Computed values

* amorphous Ga-Zn-O with Ga:Zn = 1:1, O atom (bonded to 1 Ga and 3 Zn at 1.93 to 2.00 Å), defect-free, quenched sample 5: DFT (r2SCAN) (remark: such values missed their lab check; a learned potential made the glass) NQCC C_Q for ¹⁷O 3.30 MHz, electric field gradient asymmetry parameter 0.58
* amorphous In-Ga-Zn oxide (In:Ga:Zn = 1:4:1), O atom (bonded to 2 Ga and 1 Zn; 2.88 Å from the defect) at interstitial H (charge -1; as H on metal; nearest metals Ga at 1.6 Å, Zn at 2.4 Å, Ga at 2.8 Å, Zn at 2.9 Å and Ga at 3.0 Å): HSE06 on r2SCAN geometries (remark: such values missed their lab check; a learned potential made the glass; usually not the lowest form at this charge) NQCC C_Q for ¹⁷O 5.40 MHz
* a-InGaZnO (In:Ga:Zn = 3:2:1), O atom (bonded to 3 In and 1 Zn; 3.47 Å from the defect) at an O vacancy (charge +2; the missing O was bonded to 1 In and 2 Ga; nearest metals In at 1.9 Å, Ga at 2.2 Å, Ga at 2.7 Å, Ga at 3.4 Å and Ga at 3.5 Å): LAK on r2SCAN geometries (remark: such values missed their lab check; a learned potential made the glass; includes a lasting rearrangement of the glass) NQCC C_Q for ¹⁷O 2.05 MHz
* amorphous Ga-Zn oxide (Ga:Zn = 1:5), O atom (bonded to 4 Zn; 3.08 Å from the defect) at an O vacancy holding two H (charge +2; as one H on metal and a hydroxyl; the missing O was bonded to 1 Ga and 3 Zn; nearest metals Ga at 1.7 Å, Zn at 2.1 Å, Zn at 2.1 Å, Zn at 2.3 Å and Zn at 3.4 Å): HSE06 on r2SCAN geometries (remark: such values missed their lab check; a learned potential made the glass) NQCC C_Q for ¹⁷O -1.38 MHz
* amorphous In-Ga-O with In:Ga = 3:1, O atom (bonded to 2 In and 1 Ga; 2.61 Å from the defect) at an O vacancy (charge +2; the missing O was bonded to 2 In and 2 Ga; nearest metals Ga at 2.3 Å, In at 2.3 Å, Ga at 2.4 Å, In at 2.6 Å and Ga at 3.4 Å): DFT (r2SCAN) (remark: such values missed their lab check; a learned potential made the glass; includes a lasting rearrangement of the glass) NQCC C_Q for ¹⁷O 6.15 MHz, electric field gradient asymmetry parameter 0.47
* amorphous In-Ga-O with In:Ga = 1:1, O atom (bonded to 3 In at 2.04 to 2.16 Å), defect-free, quenched sample 6: HSE06 on r2SCAN geometries (remark: such values missed their lab check; a learned potential made the glass) NQCC C_Q for ¹⁷O 5.41 MHz
* amorphous In-Ga-Zn oxide (In:Ga:Zn = 5:1:6), O atom (bonded to 1 In and 3 Zn; 3.49 Å from the defect) at interstitial H (charge -1; as a hydroxyl; nearest metals Ga at 2.4 Å, In at 2.5 Å, Ga at 2.5 Å, Zn at 2.6 Å and Zn at 2.6 Å): HSE06 on r2SCAN geometries (remark: such values missed their lab check; a learned potential made the glass; it may ionize in a larger cell; metals trap two of the electrons, and in HSE06 such forms are almost never as stable as charge +1; includes a lasting rearrangement of the glass) NQCC C_Q for ¹⁷O -4.82 MHz
* amorphous Ga-Zn oxide (Ga:Zn = 2:1), O atom (bonded to 1 Ga and 2 Zn; 3.48 Å from the defect) (the lower in coupling of 2 such) at interstitial H (charge -1; as a hydroxyl; nearest metals Zn at 2.3 Å, Ga at 2.4 Å, Ga at 2.5 Å, Ga at 2.7 Å and Ga at 2.8 Å): DFT (r2SCAN) (remark: such values missed their lab check; a learned potential made the glass; metals trap two of the electrons; includes a lasting rearrangement of the glass) NQCC C_Q for ¹⁷O 3.68 MHz, electric field gradient asymmetry parameter 0.35
* amorphous In-Zn-O with In:Zn = 5:1, O atom (of a hydroxyl; neighbours In at 2.05 Å (which has 4 O), In at 2.18 Å (6 O); H at 0.978 Å; 0.98 Å from the defect) at interstitial H (charge -1; as a hydroxyl; nearest metals In at 2.7 Å, In at 2.7 Å, In at 2.9 Å, In at 3.3 Å and In at 3.3 Å): DFT (r2SCAN) (remark: such values missed their lab check; a learned potential made the glass; metals trap two of the electrons, and in HSE06 such forms are almost never as stable as charge +1; includes a lasting rearrangement of the glass; the sign means little, as η is near 1) NQCC C_Q for ¹⁷O -6.83 MHz, electric field gradient asymmetry parameter 1
* a-InGaZnO (In:Ga:Zn = 2:1:3), O atom (bonded to 1 Ga and 3 Zn at 1.85 to 2.06 Å), defect-free, quenched sample 3: HSE06 on r2SCAN geometries (remark: such values missed their lab check; a learned potential made the glass) NQCC C_Q for ¹⁷O -2.99 MHz
* amorphous In-Ga-O with In:Ga = 1:2, O atom (bonded to 1 In and 2 Ga; 2.72 Å from the defect) at an O vacancy holding one H (charge -1; as H on metal; the missing O was bonded to 1 In and 3 Ga; nearest metals Ga at 1.4 Å, Ga at 2.0 Å, Ga at 2.3 Å, In at 3.1 Å and Ga at 3.3 Å): HSE06 on r2SCAN geometries (remark: such values missed their lab check; a learned potential made the glass; metals trap two of the electrons, and in HSE06 such forms are almost never as stable as charge +1) NQCC C_Q for ¹⁷O 4.81 MHz
* amorphous In-Ga-O with In:Ga = 1:5, O atom (bonded to 1 In and 2 Ga; 2.37 Å from the defect) at an O vacancy (charge +2; the missing O was bonded to 3 Ga; nearest metals Ga at 1.6 Å, Ga at 2.4 Å, Ga at 3.1 Å, In at 3.3 Å and Ga at 3.6 Å): LAK on r2SCAN geometries (remark: such values missed their lab check; a learned potential made the glass; includes a lasting rearrangement of the glass) NQCC C_Q for ¹⁷O -4.18 MHz
* amorphous In-Ga-O with In:Ga = 2:1, O atom (bonded to 2 In and 1 Ga at 1.91 to 2.05 Å), defect-free, quenched sample 5: DFT (r2SCAN) (remark: such values missed their lab check; a learned potential made the glass) NQCC C_Q for ¹⁷O 4.30 MHz, electric field gradient asymmetry parameter 0.18
* glassy Ga2O3, O atom (bonded to 3 Ga; 3.55 Å from the defect) at interstitial H (charge -1; as a hydroxyl; nearest metals Ga at 2.5 Å, Ga at 2.5 Å, Ga at 2.7 Å, Ga at 3.2 Å and Ga at 3.2 Å): LAK on r2SCAN geometries (remark: such values missed their lab check; a learned potential made the glass; metals trap two of the electrons) NQCC C_Q for ¹⁷O 5.10 MHz
* a-InGaZnO (In:Ga:Zn = 2:3:1), O atom (bonded to 3 In and 1 Ga; 2.67 Å from the defect) at an O vacancy holding one H (charge +1; as H on metal; the missing O was bonded to 2 In and 2 Ga; nearest metals Ga at 1.9 Å, In at 2.3 Å, Ga at 2.5 Å, In at 2.8 Å and Ga at 3.6 Å): LAK on r2SCAN geometries (remark: such values missed their lab check; a learned potential made the glass) NQCC C_Q for ¹⁷O -1.54 MHz
* amorphous In-Zn oxide (In:Zn = 2:1), O atom (bonded to 3 In at 2.07 to 2.09 Å), defect-free, quenched sample 7: HSE06 on r2SCAN geometries (remark: such values missed their lab check; a learned potential made the glass) NQCC C_Q for ¹⁷O 4.64 MHz
* amorphous In-Zn-O with In:Zn = 1:5, O atom (neighbours Zn at 1.86 Å (which has 3 O), Zn at 1.95 Å (4 O), Zn at 2.14 Å (4 O), In at 2.17 Å (5 O); 2.46 Å from the defect) at an O vacancy (charge +2; the missing O was bonded to 1 In and 3 Zn; nearest metals Zn at 2.0 Å, Zn at 2.2 Å, Zn at 2.5 Å, In at 2.6 Å and In at 3.3 Å): HSE06 on r2SCAN geometries (remark: such values missed their lab check; a learned potential made the glass) NQCC C_Q for ¹⁷O 3.16 MHz, electric field gradient asymmetry parameter 0.35
* amorphous In-Zn-O with In:Zn = 1:2, O atom (bonded to 1 In and 3 Zn; 3.59 Å from the defect) at an O vacancy (charge +2; the missing O was bonded to 1 In and 3 Zn; nearest metals Zn at 1.8 Å, In at 2.5 Å, Zn at 2.5 Å, Zn at 2.6 Å and In at 3.3 Å): LAK on r2SCAN geometries (remark: such values missed their lab check; a learned potential made the glass; includes a lasting rearrangement of the glass) NQCC C_Q for ¹⁷O 1.78 MHz
* a-InGaZnO (In:Ga:Zn = 2:1:1), O atom (bonded to 2 In, 1 Ga and 1 Zn at 1.91 to 2.21 Å), defect-free, quenched sample 8: HSE06 on r2SCAN geometries (remark: such values missed their lab check; a learned potential made the glass; the sign means little, as η is near 1) NQCC C_Q for ¹⁷O 2.98 MHz
* a-InGaZnO4 (cooling rate 3 K/ps), O atom (of a hydroxyl; neighbours Zn at 2.00 Å (which has 3 O), In at 2.08 Å (6 O); H at 0.967 Å; 0.97 Å from the defect) at interstitial H (charge -1; as a hydroxyl; nearest metals Zn at 2.5 Å, In at 2.5 Å, Zn at 2.5 Å, In at 2.6 Å and Zn at 2.6 Å): LAK on r2SCAN geometries (remark: such values missed their lab check; a learned potential made the glass; it may ionize in a larger cell; metals trap two of the electrons, and in HSE06 such forms are almost never as stable as charge +1; includes a lasting rearrangement of the glass; the sign means little, as η is near 1) NQCC C_Q for ¹⁷O -6.66 MHz, electric field gradient asymmetry parameter 0.90
* a-InGaZnO (In:Ga:Zn = 10:1:1), O atom (bonded to 3 In; 2.13 Å from the defect) at interstitial H (charge +1; as a hydroxyl; nearest metals In at 2.5 Å, In at 2.6 Å, In at 2.6 Å, In at 2.8 Å and In at 3.1 Å): DFT (r2SCAN) (remark: such values missed their lab check; a learned potential made the glass; includes a lasting rearrangement of the glass) NQCC C_Q for ¹⁷O 3.37 MHz, electric field gradient asymmetry parameter 0.45
* a-InGaZnO (In:Ga:Zn = 1:3:6), O atom (bonded to 1 Ga and 3 Zn; 3.80 Å from the defect) at an O vacancy (charge +2; the missing O was bonded to 1 Ga and 2 Zn; nearest metals Zn at 2.3 Å, Zn at 2.4 Å, Ga at 2.5 Å, Zn at 2.9 Å and Ga at 3.0 Å): HSE06 on r2SCAN geometries (remark: such values missed their lab check; a learned potential made the glass) NQCC C_Q for ¹⁷O -2.65 MHz
* a-InGaZnO (In:Ga:Zn = 5:1:3), O atom (bonded to 3 In and 1 Zn; 2.66 Å from the defect) at interstitial H (charge -1; as a hydroxyl; nearest metals Zn at 2.5 Å, Zn at 2.8 Å, In at 2.8 Å, In at 2.8 Å and Zn at 2.8 Å): DFT (r2SCAN) (remark: such values missed their lab check; a learned potential made the glass; it may ionize in a larger cell; metals trap two of the electrons, and in HSE06 such forms are almost never as stable as charge +1; includes a lasting rearrangement of the glass) NQCC C_Q for ¹⁷O 3.19 MHz, electric field gradient asymmetry parameter 0.65
* a-InGaZnO (In:Ga:Zn = 1:1:4), O atom (bonded to 1 In, 1 Ga and 1 Zn; 3.03 Å from the defect) at an O vacancy holding two H (charge +2; as one H on metal and a hydroxyl; the missing O was bonded to 1 In, 1 Ga and 2 Zn; nearest metals Ga at 1.9 Å, Zn at 2.0 Å, In at 2.6 Å, Ga at 3.3 Å and Zn at 3.5 Å): DFT (r2SCAN) (remark: such values missed their lab check; a learned potential made the glass; the structure isn't a minimum in HSE06; the sign means little, as η is near 1) NQCC C_Q for ¹⁷O -4.53 MHz, electric field gradient asymmetry parameter 0.98